First-principles data

With HSE06, we obtain for stannite CuZn₂InS₄ a computed direct gap E_g^dir of 2.09 eV and a computed E_gap with SO coupling of 2.08 eV. Calculations on rock salt scandium mononitride [Fm3̄m] with HSE06 yield a computed direct gap E_g^dir of 2.00 eV and a crystal density of 4.33 g/cc. Measurements on it find a smallest direct gap of 2.1 eV (rock-salt) and a density of 4.21 g/cm³ (B1).